First-principles data

BaMg2Ag2Ga2 (R-3m), Al dopant on a Ga site (AlGa), 1 in 8 | DFT (r2SCAN) | unit-cell edge length a: 4.573 Å | length of lattice vector c: 27.12 Å | doped-site bond distance d_avg, averaged over the 7 nearest neighbours: 2.850 Å | change in average atomic volume: 0.369 %
Zr5NiSb3 (P63/mcm), Co dopant on a Ni site (CoNi), 1 in 4 | DFT-PBEsol | energy of substitution: 0.43 eV
D03 Fe3Ge, Ni dopant on a Ge site (NiGe), 1 in 8 | r²SCAN+rVV10 | average DOS within approximately ±0.4 eV of the Fermi level: 0.800 states/eV per atom | spin polarization around the Fermi energy: -53.97 % | M_tot per cell: 59.49 Bohr magnetons | largest single-site spin moment (m_max): 2.719 Bohr magnetons
Sn3BiTe4(10-10) surface (R-3m), 6.6 Å film | DFT (r2SCAN) | nearest-neighbor distance averaged over all atoms: 2.970 Å | extent of the slab's atomic coordinates along the surface normal: 7.592 Å | shortest interatomic distance d_min: 2.792 Å
cubic double perovskite Sr2AlNbO6, Ru dopant on an Al site (RuAl), 1 in 4 | r²SCAN+D3(BJ)-ATM | M_tot per cell: 1 Bohr magnetons | largest single-site spin moment (m_max): 0.690 Bohr magnetons
InAlPSb(11-20) surface (P3m1), 6.3 Å film | hybrid DFT (HSE06) | E_surf: 0.48 J/m^2
Y2Fe3RuAs2P2 (C2) | hybrid DFT (HSE06) | mean atomic volume: 14.8 Å³ per atom
Mg2ZrTi(110) surface (P4mm), 10.5 Å film | DFT-PBEsol | E_surf: 1.38 J/m^2
PdNiCu2(11-20) surface (R-3m), 5.2 Å film | HSEsol | average DOS within approximately ±0.2 eV of the Fermi level: 0.215 states/eV per atom | spin polarization around the Fermi energy: 9.78 % | largest single-site spin moment (m_max): 1.093 Bohr magnetons
Fe5Co4Ni (P4/m) | DFT (r2SCAN) | mean atomic volume: 11.5 Å³ per atom
ScGeNbO6 (P42nm) | hybrid DFT (HSE06) | heat of formation: -2.65 eV atom⁻¹
CaScCu2Ga2 (P-3m1) | hybrid DFT (HSE06) | average DOS within approximately ±0.2 eV of the Fermi level: 0.330 states/eV per atom
InGaS3 (Cc) | PET-OMat-S+D3(BJ) (machine-learned potential) | Debye temperature Θ_D from the average sound velocity: 251.8 K
CoAu2Cu3Sn6 (P3m1) | HISS | average DOS within approximately ±0.4 eV of the Fermi level: 0.332 states/eV per atom
Cs3Bi3S3Te2Se (Cm) | DFT (r2SCAN) | m_e*: 0.21 m0
ZrAg2In(110) surface (Fm-3m), 7.1 Å film | DFT-PBEsol | E_surf: 1.35 J/m^2
K2AgVS4 (C2/c), neutral K-on-Ag antisite, 32-atom cell | hybrid DFT (HSE06) | mean outward displacement of first-shell atoms from the defect site: 0.039 Å | largest host-atom relaxation distance: 0.675 Å
MgZn2WN4(100) surface (I-42m), 4.7 Å film | N12 | ionisation energy: 5.14 eV
LaRh3Ga2 (P6/mmm), neutral Ga vacancy, 36-atom cell, from the pure elements | hybrid DFT (HSE06) (remark: doubtful: it includes the strain energy of another functional's geometry) | formation enthalpy: 3.12 eV
Sb2Se2Te (R3m), Si substituting for Te, 1 in 7 | DFT (LDA) | computed largest eigenvalue gap in the neighborhood of the Fermi level: 0.213 eV | computed HOMO-LUMO gap: 0.000 eV
NaFeO6I(11-20) surface (P312), 5.0 Å film | PBEsol+U | ionisation energy: 6.68 eV
Fr3FeF6(110) surface (Fm-3m), 10.1 Å film | r²SCAN+rVV10 | E_surf: 0.35 J/m^2
TiS2 (I41/amd), Te dopant on a Ti site (TeTi), 1 in 8 | AM05 (remark: doubtful: it includes the strain energy of another functional's geometry) | energy of substitution: 4.38 eV
YSiO(11-20) surface (R-3m), 3.8 Å film | DFT (r2SCAN) | ionisation energy: 3.61 eV
HfNb2Mo3 (P4/mmm) | hybrid DFT (HSE06) | average DOS within approximately ±0.4 eV of the Fermi level: 0.885 states/eV per atom
Hg2ZnSe3 (P3m1), neutral Hg vacancy (site 1 of 2), 24-atom cell | AM05 (remark: doubtful: the moment doesn't fit the electron count, so bands are partly filled on this k-mesh) | M_tot per cell: 0.743 Bohr magnetons | largest single-site spin moment (m_max): 0.087 Bohr magnetons
Mg2RuCoSb2 (C2/c), Al dopant on a Co site (AlCo), 1 in 4 | PBEsol+DMFT | largest local d moment surviving at long times in the paramagnet: 0.542 Bohr magnetons | max. d-shell μ_inst: 1.407 Bohr magnetons
LaBiO3 (P21/c), neutral La vacancy (VLa), 40-atom cell, from the pure elements | MACE-MPA-0+D3(BJ) (machine-learned potential) | formation enthalpy: 8.26 eV
PdAuIn2(10-10) surface (P-3m1), 14.5 Å film | BEEF-vdW | WF: 4.13 eV
Rh5Al (Cmmm), In substituting for Al, 1 in 6 | DFT-PBEsol | average DOS within approximately ±0.4 eV of the Fermi level: 1.145 states/eV per atom
MgHgSe2 (Pmn21), neutral O interstitial (O_i), 32-atom cell, from the pure elements | DFT-PBEsol | formation enthalpy: -0.93 eV
TiSiC2 (P-4m2), N dopant on a C site (NC), 1 in 16 | hybrid DFT (HSE06) | computed largest eigenvalue gap in the neighborhood of the Fermi level: 1.558 eV | computed HOMO-LUMO gap: 0.000 eV